Sc3TlC in #221, r2SCAN-relaxed structure by r²SCAN + spin-orbit coupling + Boltzmann transport with a constant mean free path (remark: not checked against measurements; its Fermi surface is small, so slight doping could change this greatly) => transverse orbital magnetoresistance Δρ/ρ at Bλ = 100 T nm (averaged over three axes) 5.9 %, transverse orbital magnetoresistance Δρ/ρ at Bλ = 1000 T nm (averaged over three axes) 190 %, orbital magnetoresistance with field parallel to current (average of three axes, B times mean free path = 100 T nm) 2.8 %, orbital magnetoresistance with field parallel to current (average of three axes, B times mean free path = 1000 T nm) 18 %
Hg2AsF6 in C2/m, r2SCAN structure, axes a < c < b by PBEsol + Boltzmann transport with a constant mean free path (remark: not checked against measurements; without dispersion, so weakly bound layers or chains may lie too far apart) => transverse orbital magnetoresistance Δρ/ρ at Bλ = 100 T nm (averaged over three axes) 0.22 %, transverse orbital magnetoresistance Δρ/ρ at Bλ = 1000 T nm (averaged over three axes) 22 %, orbital magnetoresistance with field parallel to current (average of three axes, B times mean free path = 100 T nm) 0.011 %, orbital magnetoresistance with field parallel to current (average of three axes, B times mean free path = 1000 T nm) 0.66 %
SrAl2Si2 in P-3m1, r2SCAN structure by LAK + Boltzmann transport with a constant mean free path (remark: not checked against measurements; its Fermi surface is small, so slight doping could change this greatly) => transverse orbital magnetoresistance Δρ/ρ at Bλ = 100 T nm (averaged over three axes) 8.5 %, transverse orbital magnetoresistance Δρ/ρ at Bλ = 1000 T nm (averaged over three axes) 340 %, orbital magnetoresistance with field parallel to current (average of three axes, B times mean free path = 100 T nm) 2.3 %, orbital magnetoresistance with field parallel to current (average of three axes, B times mean free path = 1000 T nm) 20 %
BaAl2Si2 in #62, structure optimized with r2SCAN, axes chosen so that c > a > b by HSE06 + Boltzmann transport with a constant mean free path (remark: not checked against measurements; its Fermi surface is small, so slight doping could change this greatly) => transverse orbital magnetoresistance Δρ/ρ at Bλ = 100 T nm (averaged over three axes) 4.6 %, transverse orbital magnetoresistance Δρ/ρ at Bλ = 1000 T nm (averaged over three axes) 260 %, orbital magnetoresistance with field parallel to current (average of three axes, B times mean free path = 100 T nm) 0.50 %, orbital magnetoresistance with field parallel to current (average of three axes, B times mean free path = 1000 T nm) 4.7 %
Ag in Fm-3m, r2SCAN structure by PBEsol + Boltzmann transport with a constant mean free path (remark: not checked against measurements) => transverse orbital magnetoresistance Δρ/ρ at Bλ = 100 T nm (averaged over three axes) 0.040 %, transverse orbital magnetoresistance Δρ/ρ at Bλ = 1000 T nm (averaged over three axes) 2.3 %, orbital magnetoresistance with field parallel to current (average of three axes, B times mean free path = 100 T nm) 0.082 %, orbital magnetoresistance with field parallel to current (average of three axes, B times mean free path = 1000 T nm) 4.7 %
LaCoSi3 in #107, r2SCAN-relaxed structure by r²SCAN + Boltzmann transport with a constant mean free path (remark: not checked against measurements) => transverse orbital magnetoresistance Δρ/ρ at Bλ = 100 T nm (averaged over three axes) 0.78 %, transverse orbital magnetoresistance Δρ/ρ at Bλ = 1000 T nm (averaged over three axes) 31 %, orbital magnetoresistance with field parallel to current (average of three axes, B times mean free path = 100 T nm) 0.35 %, orbital magnetoresistance with field parallel to current (average of three axes, B times mean free path = 1000 T nm) 12 %
YRuB2 in Pnma, r2SCAN structure, axes b < a < c by PBEsol + Boltzmann transport with a constant mean free path (remark: not checked against measurements) => transverse orbital magnetoresistance Δρ/ρ at Bλ = 100 T nm (averaged over three axes) 2.2 %, transverse orbital magnetoresistance Δρ/ρ at Bλ = 1000 T nm (averaged over three axes) 64 %, orbital magnetoresistance with field parallel to current (average of three axes, B times mean free path = 100 T nm) 1.1 %, orbital magnetoresistance with field parallel to current (average of three axes, B times mean free path = 1000 T nm) 21 %
La2C2Cl in #15, structure optimized with r2SCAN, axes chosen so that a > c > b by PBEsol + Boltzmann transport with a constant mean free path (remark: not checked against measurements) => transverse orbital magnetoresistance Δρ/ρ at Bλ = 100 T nm (averaged over three axes) 1.5 %, transverse orbital magnetoresistance Δρ/ρ at Bλ = 1000 T nm (averaged over three axes) 40 %, orbital magnetoresistance with field parallel to current (average of three axes, B times mean free path = 100 T nm) 1.5 %, orbital magnetoresistance with field parallel to current (average of three axes, B times mean free path = 1000 T nm) 30 %
NbNiAs2 in Pnma, r2SCAN structure, axes b < a < c by r²SCAN + spin-orbit coupling + Boltzmann transport with a constant mean free path (remark: not checked against measurements) => transverse orbital magnetoresistance Δρ/ρ at Bλ = 100 T nm (averaged over three axes) 3.2 %, transverse orbital magnetoresistance Δρ/ρ at Bλ = 1000 T nm (averaged over three axes) 77 %, orbital magnetoresistance with field parallel to current (average of three axes, B times mean free path = 100 T nm) 0.87 %, orbital magnetoresistance with field parallel to current (average of three axes, B times mean free path = 1000 T nm) 17 %
Ni2Ga3 in #164, r2SCAN-relaxed structure by r²SCAN + Boltzmann transport with a constant mean free path (remark: not checked against measurements) => transverse orbital magnetoresistance Δρ/ρ at Bλ = 100 T nm (averaged over three axes) 0.78 %, transverse orbital magnetoresistance Δρ/ρ at Bλ = 1000 T nm (averaged over three axes) 24 %, orbital magnetoresistance with field parallel to current (average of three axes, B times mean free path = 100 T nm) 0.36 %, orbital magnetoresistance with field parallel to current (average of three axes, B times mean free path = 1000 T nm) 7.4 %
C15 ZrMo2 in #227, r2SCAN-relaxed structure by PBEsol + Boltzmann transport with a constant mean free path (remark: not checked against measurements) => transverse orbital magnetoresistance Δρ/ρ at Bλ = 100 T nm (averaged over three axes) 0.52 %, transverse orbital magnetoresistance Δρ/ρ at Bλ = 1000 T nm (averaged over three axes) 23 %, orbital magnetoresistance with field parallel to current (average of three axes, B times mean free path = 100 T nm) 0.14 %, orbital magnetoresistance with field parallel to current (average of three axes, B times mean free path = 1000 T nm) 5.0 %
Pd3S in Cmcm, r2SCAN structure, axes b < c < a by r²SCAN + spin-orbit coupling + Boltzmann transport with a constant mean free path (remark: not checked against measurements) => transverse orbital magnetoresistance Δρ/ρ at Bλ = 100 T nm (averaged over three axes) 3.5 %, transverse orbital magnetoresistance Δρ/ρ at Bλ = 1000 T nm (averaged over three axes) 68 %, orbital magnetoresistance with field parallel to current (average of three axes, B times mean free path = 100 T nm) 1.6 %, orbital magnetoresistance with field parallel to current (average of three axes, B times mean free path = 1000 T nm) 27 %
LaPd2Ga2 in #129, r2SCAN-relaxed structure by LAK + Boltzmann transport with a constant mean free path (remark: not checked against measurements; a lower, magnetic state may exist) => transverse orbital magnetoresistance Δρ/ρ at Bλ = 100 T nm (averaged over three axes) 3.2 %, transverse orbital magnetoresistance Δρ/ρ at Bλ = 1000 T nm (averaged over three axes) 75 %, orbital magnetoresistance with field parallel to current (average of three axes, B times mean free path = 100 T nm) 1.5 %, orbital magnetoresistance with field parallel to current (average of three axes, B times mean free path = 1000 T nm) 23 %
LiMgPdSn in #216, r2SCAN-relaxed structure by HSE06 + Boltzmann transport with a constant mean free path (remark: not checked against measurements) => transverse orbital magnetoresistance Δρ/ρ at Bλ = 100 T nm (averaged over three axes) 0.58 %, transverse orbital magnetoresistance Δρ/ρ at Bλ = 1000 T nm (averaged over three axes) 20 %, orbital magnetoresistance with field parallel to current (average of three axes, B times mean free path = 100 T nm) 0.48 %, orbital magnetoresistance with field parallel to current (average of three axes, B times mean free path = 1000 T nm) 17 %
LuNiAl in P-62m, r2SCAN structure by r²SCAN + spin-orbit coupling + Boltzmann transport with a constant mean free path (remark: not checked against measurements) => transverse orbital magnetoresistance Δρ/ρ at Bλ = 100 T nm (averaged over three axes) 2.4 %, transverse orbital magnetoresistance Δρ/ρ at Bλ = 1000 T nm (averaged over three axes) 54 %, orbital magnetoresistance with field parallel to current (average of three axes, B times mean free path = 100 T nm) 1.2 %, orbital magnetoresistance with field parallel to current (average of three axes, B times mean free path = 1000 T nm) 25 %
La3HfBi5 in #193, r2SCAN-relaxed structure by r²SCAN + Boltzmann transport with a constant mean free path (remark: not checked against measurements; without dispersion, so weakly bound layers or chains may lie too far apart) => transverse orbital magnetoresistance Δρ/ρ at Bλ = 100 T nm (averaged over three axes) 2.9 %, transverse orbital magnetoresistance Δρ/ρ at Bλ = 1000 T nm (averaged over three axes) 41 %, orbital magnetoresistance with field parallel to current (average of three axes, B times mean free path = 100 T nm) 2.0 %, orbital magnetoresistance with field parallel to current (average of three axes, B times mean free path = 1000 T nm) 19 %